When a (11-1)-oriented surface of monoclinic CrTaO4 (P2/c) is calculated with DFT (r2SCAN), the r2SCAN molecular adsorption energy of CH4 is -0.22 eV.
When a (111)-oriented surface of cubic TbCu4Cd (F-43m) is calculated with DFT (r2SCAN), the r2SCAN molecular adsorption energy of CH4 is -0.22 eV.
When a (001)-oriented surface of monoclinic MgHf23C12N12 (Pm) is calculated with DFT (r2SCAN), the r2SCAN molecular adsorption energy of CH4 is -0.14 eV.
We ran DFT (r2SCAN) on a (0001)-oriented surface of rhombohedral Ta7Fe6 (R-3m) and found that its r2SCAN molecular adsorption energy of CH4 is -0.17 eV.
We ran DFT (r2SCAN) on a (110)-oriented surface of cubic TiNi12In2Ga13 (F-43m) and found that its r2SCAN molecular adsorption energy of CH4 is -0.28 eV.
When a (101)-oriented surface of orthorhombic TbNiSn (Pnma) is calculated with DFT (r2SCAN), the r2SCAN molecular adsorption energy of CH4 is -0.28 eV.
When a (100)-oriented surface of triclinic Mg2Hf5O12 (P-1) is calculated with DFT (r2SCAN), the r2SCAN molecular adsorption energy of CH4 is -0.14 eV.
We ran DFT (r2SCAN) on the (11-2) surface of Sc5W2O12 (C2/m) and found that its r2SCAN molecular adsorption energy of CH4 is -0.21 eV.
We ran DFT (r2SCAN) on a (101)-oriented surface of orthorhombic LuNiSn (Pnma) and found that its r2SCAN molecular adsorption energy of CH4 is -0.28 eV.
When a (130)-oriented surface of orthorhombic CaGa2O4 (Cmcm) is calculated with DFT (r2SCAN), the r2SCAN molecular adsorption energy of CH4 is -0.16 eV.
We ran DFT (r2SCAN) on the (10-10) surface of Sc5Ge3 (P63/mcm) and found that its r2SCAN molecular adsorption energy of CH4 is -0.24 eV.
We ran DFT (r2SCAN) on the (111) surface of Ni2B (Fm-3m) and found that its r2SCAN molecular adsorption energy of CH4 is -0.09 eV.
We ran DFT (r2SCAN) on a (001)-oriented surface of triclinic MgHf15C8N8 (P1) and found that its r2SCAN molecular adsorption energy of CH4 is -0.14 eV.
When the (041) surface of IrPt4Cu9Ga2 (Cmmm) is calculated with DFT (r2SCAN), the r2SCAN molecular adsorption energy of CH4 is -0.08 eV.
We ran DFT (r2SCAN) on a (110)-oriented surface of orthorhombic HfTi2O6 (Pbcn) and found that its r2SCAN molecular adsorption energy of CH4 is -0.29 eV.
We ran DFT (r2SCAN) on the (110) surface of Sc2OsGa (Fm-3m) and found that its r2SCAN molecular adsorption energy of CH4 is -0.14 eV.
We ran DFT (r2SCAN) on a (11-20)-oriented surface of rhombohedral ScRhZrRuTe2 (R3m) and found that its r2SCAN molecular adsorption energy of CH4 is -0.28 eV.
We ran DFT (r2SCAN) on the (010) surface of Mo2BC (Cmcm) and found that its r2SCAN molecular adsorption energy of CH4 is -0.09 eV.
We ran DFT (r2SCAN) on a (010)-oriented surface of α-SrTa2O6 and found that its r2SCAN molecular adsorption energy of CH4 is -0.21 eV.
We ran DFT (r2SCAN) on the (10-11) surface of AlB2-type YB2 (P6/mmm) and found that its r2SCAN molecular adsorption energy of CH4 is -0.16 eV.
We ran DFT (r2SCAN) on a (101)-oriented surface of tetragonal HfNi12In2Ga13 (I-4m2) and found that its r2SCAN molecular adsorption energy of CH4 is -0.15 eV.
We ran DFT (r2SCAN) on a (110)-oriented surface of orthorhombic Ga2SiO5 (Pnnm) and found that its r2SCAN molecular adsorption energy of CH4 is -0.08 eV.
We ran DFT (r2SCAN) on the (11-2) surface of Y5Ir2O12 (C2/m) and found that its r2SCAN molecular adsorption energy of CH4 is -0.21 eV.
When the (111) surface of Zn3N2 (Ia-3) is calculated with DFT (r2SCAN), the r2SCAN molecular adsorption energy of CH4 is -0.09 eV.